| Formula | Symmetry | System | Functional | Remark | E_form [eV per atom] |
|---|---|---|---|---|---|
| TiIrAu | C2/m | - | hybrid DFT (HSE06) | doubtful: it includes the strain energy of another functional's geometry | -0.6 |
| TaTe2 | R3m | sheet, 1 layer | PET-OMAD-S (machine-learned potential) | doubtful: it includes the strain energy of another functional's geometry | -0.3 |
| Cs2Rb2Na4SeS3 | I4mm | - | DFT (r2SCAN) | - | -1.3 |
| KNaCa2Br6 | R3 | - | DFT (LDA) | - | -2.2 |
| NbVS5 | P2_1/m | sheet, 1-layer | vdW-DF2 | doubtful: it includes the strain energy of another functional's geometry | -0.9 |
| La2Cu6P3 | P-62m | - | DFT (PBEsol) | - | -0.6 |
| Cu2HfSe2S | P2_1/m | - | MS2 | doubtful: it includes the strain energy of another functional's geometry | -0.8 |
| Ta5Rh4Pd | P4/mmm | - | r2SCAN+SOC | doubtful: it includes the strain energy of another functional's geometry | -0.5 |
| SrZn2 | P6/mmm | - | r2SCAN+SOC | doubtful: it includes the strain energy of another functional's geometry | -0.2 |
| NbWS3Se | Pm | - | HSE06+D3(BJ) | doubtful: it includes the strain energy of another functional's geometry | -1.0 |
| Rb2NaIrCl6 | P-3m1 | - | r2SCAN+SOC | - | -1.7 |
| Sr2Bi2O2S3 | C2/m | - | DFT (r2SCAN) | - | -1.7 |